Calculated properties

gaseous Fe(O2CH)2, name: bis(formato)iron by ωB97X-D3(BJ) => Hirshfeld charge on the Fe atom 0.59 e, Hirshfeld charge on each formato ligand -0.29 e, Hirshfeld spin population on the Fe atom 3.71, Hirshfeld spin population on each formato ligand 0.14
the gas-phase dissociation SnEtCl3⁺ → SnCl3 + C2H5⁺ by ωB97M-V//ωB97X-D3(BJ) (remark: not checked against measurements) => dissociation energy at 0 K 0.91 eV
interstitial C impurity in the Σ23 (5 $\bar{1}$4 3)/($\bar{5}$ $\bar{1}$3 6) asymmetric boundary of bcc Mo, misorientation angle 40.5°, MLIP stability rank 61/82 (rank 1 most stable), solute coverage 0.66 atoms/nm² by LAK + Landauer transport (remark: the same calculation in r2SCAN missed its lab check on pure metals' clean boundaries) => specific resistance added to the clean boundary's 0.054 fΩ m², specific resistance 1.03 fΩ m², mean electron reflection probability (incident from the (5 -14 3) grain) 55.1 %, mean electron reflection probability (incident from the (-5 -13 6) grain) 54.3 %, Landauer conductance per area 0.5313 ×10¹⁵ S/m²
low-density a-InGaZnO$_4$ model with ρ = 5.24 g·cm⁻³, O atom (bonded to 1 In and 2 Ga at 1.81 to 2.23 Å), quenched sample no. 3, free of defects by LAK on r2SCAN geometries (remark: such values missed their lab check; a learned potential made the glass) => quadrupole coupling C_Q of ¹⁷O 4.84 MHz
adsorbed H$_2$ on Si-terminated tetragonal MoSi$_2$(112) by detailed balance with unit sticking on rev-vdW-DF2 (remark: this method missed its lab check on binding energies) => log10 of the desorption rate constant in s⁻¹ (200 °C) 11.5, log10 of the desorption rate constant in s⁻¹ (300 °C) 11.4, log10 of the desorption rate constant in s⁻¹ (400 °C) 11.4
L12 PdCu$_3$ (Pm$\bar{3}$m, No. 221), structure optimized with r2SCAN by PBEsol + Boltzmann transport with a constant relaxation time (remark: the same calculation in r2SCAN missed its lab check on Hall coefficients for a constant mean free path) => ordinary weak-field Hall coefficient at 295 K (negative if electron-like) -0.825 ×10⁻¹⁰ m³/C
amorphous indium gallium zinc oxide with an atomic ratio of In:Ga:Zn = 5:1:6, O atom (bonded to 2 In and 1 Zn; 2.84 Å from the defect) at an O vacancy (charge +2; the missing O was bonded to 2 In and 2 Zn; nearest metals Zn at 1.9 Å, In at 2.2 Å, In at 2.3 Å, Zn at 2.6 Å and Ga at 3.2 Å) by HSE06 on r2SCAN geometries (remark: such values missed their lab check; a learned potential made the glass) => quadrupole coupling C_Q of ¹⁷O 4.97 MHz
amorphous Ta2O5, reaction Ta-O + HF → Ta-F + H-O of one molecule with one Ta-O bond, at one 1.9 Å bond picked as typical, with the attacked Ta bonded to 6 O, and the leaving O to 3 Ta at angles of 125° and 140° to the bond by rev-vdW-DF2 on r2SCAN+rVV10 geometries (remark: the same calculation in r2SCAN+rVV10 missed its lab check on reaction energies; a learned potential made the glass; the search is unsure in glasses with a metal; the molecule splits at another bond first; the attacked bond doesn't fully break) => reaction energy (from the free gas and the empty glass, negative if favourable) 0.54 eV
gaseous GaCl2(OH), name: dichloro(hydroxo)gallium by binary-encounter-Bethe (BEB) theory on Hartree-Fock orbitals with an ωB97M-V threshold (remark: not checked against measurements) => total electron-impact ionization cross section at 12 eV 0.00290 Å², total electron-impact ionization cross section at 15 eV 0.810 Å², total electron-impact ionization cross section at 20 eV 3.10 Å², total electron-impact ionization cross section at 30 eV 6.31 Å², total electron-impact ionization cross section at 50 eV 9.13 Å², total electron-impact ionization cross section at 70 eV 9.88 Å²
amorphous Ga-Zn oxide (Ga:Zn = 1:2), Ga atom (neighbours O at 1.87, 1.88, 2.08 and 2.09 Å; nearest metal Zn at 2.85 Å; 1.94 Å from the defect) with the most spin in its sphere at an O vacancy (charge +1; the missing O was bonded to 1 Ga and 3 Zn; nearest metals Ga at 1.9 Å, Zn at 2.2 Å, Zn at 2.3 Å, Zn at 2.5 Å and Zn at 3.5 Å) by DFT (r2SCAN) (remark: not checked against measurements; a learned potential made the glass; it may ionize in a larger cell; this method's Ga and In couplings were 30 to 70% too small in two measured radicals; the isotropic part lacks core polarization; this form is never the stable one in HSE06) => isotropic ⁶⁹Ga hyperfine coupling 2533 MHz, principal ⁶⁹Ga hyperfine value (smallest in size) 2477 MHz, principal ⁶⁹Ga hyperfine value (middle in size) 2480 MHz, principal ⁶⁹Ga hyperfine value (largest in size) 2642 MHz
a single Ti adatom on Cu(100) by r2SCAN+rVV10 => energy change on exchange with a surface atom -0.494 eV
aqueous conversion of [CoCl(H2O)5]⁺ (octahedral, quartet) to [CoCl(H2O)4]⁺ (trigonal bipyramidal, quartet), balanced with H2O(l) by ωB97M-V/SMD//B3LYP-D4 with no outer waters (remark: not checked against measurements) => standard Gibbs energy change at 25 °C 13.5 kJ/mol